| formula | system | method | remark | distance from As to N (the 3 nearest N) [Å] | stretching force constant between As and N (the 3 nearest N) [eV/Å²] | distance from As to N (the 4th nearest N) [Å] | stretching force constant between As and N (the 4th nearest N) [eV/Å²] |
|---|---|---|---|---|---|---|---|
| c-boron nitride | As atom occupying a B lattice site, neutral | hybrid DFT (HSE06) | from a small supercell, whose images affect the defect strongly | 1.79 | 20.7 | 1.94 | 5.9 |